Computed values

According to transition-state theory on r²SCAN+rVV10, the reaction [C6H5N]H* + Ru(EtCp)2 → [C6H5N]Ru(EtCp)* + EtCpH (Ru(EtCp)2 = bis(ethylcyclopentadienyl)ruthenium) at a full inhibitor layer of aniline (bound by aniline + OH* → C6H6N* + H2O; 3.9 per nm²), less one molecule per cell, on a-Ta2O5 (4.7 OH/nm²) (1.27 nm² surface unit cell, gas-phase pressure of 10 Pa) (remark: not checked against measurements; crowded by its periodic images; one patch of a glass that a learned potential made; the slab has a lower form; with estimated vibrations) has a log10 of net reaction events per site per second at 150 °C, disregarding competing reactions of -25.9, a log10 of net reaction events per site per second at 250 °C, disregarding competing reactions of -21.4 and a log10 of net reaction events per site per second at 350 °C, disregarding competing reactions of -18.3. According to LAK ΔSCF on r²SCAN geometries, the mean line of the regular N atoms inside the electrode in a stack of TiN(111)/o-Hf0.5Zr0.5O2/TiN(111) capacitor (remark: one small model of the interface) has a N 1s BE (vs. E_F, calibrated to one measured line) of 396.99 eV.